Within PET-OMat-S+D3(BJ) (machine-learned potential), In4Ga2Se3S3 (Cm) is found to have a cell volume per atom of 24 Å³ per atom.

Ru3IrO8 (C2/m, No. 12) was studied in GGA-PBE, where its electronic density of states near the Fermi level (within about 0.4 eV) equals 0.533 states/eV per atom.

Within GGA-PBE, ReO3-type scandium fluoride is found to have a computed VBM–CBM gap of 6.3 eV.

InAlO3 (Cm, No. 8) was studied in GGA-PBEsol, where its heat of formation equals -2.2 eV per atom.